Computed values

formula, space group, functional, "mean ε2 over 800–2500 nm (interband only, no Drude term)"
intermetallic Nb₂PtAu₂, "Immm, #71", r²SCAN, 43
LiV4Ru5, P4/mmm, r²SCAN, 45
iridium zinc boride Ir₂ZnB, "Cmcm, #63", r²SCAN, 21
Al₂Ir₂MgNiZr₃, "Amm2, #38", r²SCAN, 38